First-principles data

| Formula | Space group | System | Method | Remark | ΔE relative to R3m [meV per atom] |
|---|---|---|---|---|---|
| InN | P63/mmc | - | GGA-PBEsol | - | 328.0 |
| 4H-SiC | - | initial structure: P63mc, variant 1 | GGA-PBEsol | - | -0.99 |
| AgBiTe<sub>2</sub> | P4/mmm, No. 123 | - | HSE | doubtful: it includes the strain energy of another functional's geometry | -20.70 |
| wurtzite GeC | - | - | MS2 | doubtful: it includes the strain energy of another functional's geometry | 2.57 |